Calculated properties

SevenNet-l3i5 (machine-learned potential) gives Cu2Ge (Fm-3m) a V/N of 15.4 Å³/atom. HSE06 predicts that Sc3InGa2Al4N10 (C2) has an enthalpy of formation of -1.20 eV/atom. HSE06 gives ordered Hf0.25Zr0.75O2 (P422) a computed E_g (direct) of 5.585 eV and a median photon energy hν for optical transitions of 10.38 eV. r2SCAN0 predicts that double perovskite Sr2CrTaO6 (spins alternating (111) planes) has a net magnetic moment μ of 0.00 μB per atom. rVV10 predicts that C5H10N2O6 (P21) (at 4 GPa) (remark: without LO-TO splitting) has a maximum zone-center phonon frequency (no LO-TO splitting) of 3533 1/cm. PET-MAD-S 1.6+D3(BJ) (machine-learned potential) gives CFN (I4mm) a V/N of 16.2 Å³/atom. HSEsol+SOC gives Ca2LiAuIn4 (Amm2) a computed VBM–CBM gap of 0.00 eV. SCAN predicts that MoTe2 (C2/m) has a D(E) averaged from about 0.2 eV below to about 0.2 eV above E_F of 0.238 states/eV per atom. r2SCAN gives Zr4Pd4In2BiSb (I-4) (+0.5% biaxial strain in the (001) plane) a computed E_g (direct) of 0.518 eV. PET-OMAD-S (machine-learned potential) predicts that ZnWSe4 (P2/c) has a V/N of 21.9 Å³/atom. PBEsol predicts that SrIr2O6 (P-31m) (+0.75% uniaxial strain along [0001]) has a net magnetic moment μ of 0.15 μB per atom. r2SCAN+D3(BJ) gives Ta3MoSe8 (Imm2) (+1% uniaxial strain along [100], other dimensions held) an average nearest-neighbor distance of 2.573 angstrom, a shortest bond length from Mo to its first coordination sphere of 2.553 angstrom and a maximum first-shell bond length around molybdenum of 2.559 angstrom.